First-principles data

[ωB97X-D3(BJ)] the product complex of the gas-phase ligand exchange Sc(Me-amd)Cp2 + AlCl3 → ScCp2Cl + Al(Me-amd)Cl2, singlet; Me-amd: N,N'-dimethylacetamidinate: distance between the Sc and N atoms whose bond is broken in the reaction = 4.37 Å, bond order (Mayer) of the Sc–N bond broken on going from reactants to products = 0.00, distance between the Al and Cl atoms whose bond is broken in the reaction = 2.34 Å, bond order (Mayer) of the Al–Cl bond broken on going from reactants to products = 0.56, r_Sc–Cl (bond formed during the reaction) = 2.54 Å, Mayer bond order of the new Sc–Cl bond made by the reaction = 0.61